DFT results

According to r2SCAN+rVV10, the reaction La* + F* + CH4(g) → La(CH3)* + HF(g) at a top La atom (originally bonded to 9 F) on LaF3(0001) (1.33 nm² cell) (remark: not checked against measurements) has a reaction energy of the ligand's uptake of 3.04 eV.
At the r2SCAN+rVV10 level, the reaction AlI* + F* + HI(g) → AlI2* + HF(g) at a top Al atom (originally bonded to 2 O and 2 F) on amorphous-phase Al2O3, θ(F) = 7.2 nm⁻² (1.11 nm² supercell) (remark: not checked against measurements; a state may be metastable; one patch of a glass that a learned potential made; the surface is metastable, as it has a lower form) shows a reaction energy of the ligand's uptake of 0.54 eV.